Simulation summary

1. alpha-Al2O3 (space group R-3c), Cr on Al's site, charge -1, spin 2, about C1 symmetry, nucleus: Cr with 6 O at 1.97 to 2.20 Å, part of the defect and with the most spin: PBEsol on HSE06 geometries (remark: transition-metal guests' couplings missed their lab check; the orbital term is left out, and may be large) ⁵³Cr isotropic hyperfine parameter a 27.8 MHz, axial part (A∥ − A$_{iso}$)/2 of the ⁵³Cr hyperfine tensor 6.46 MHz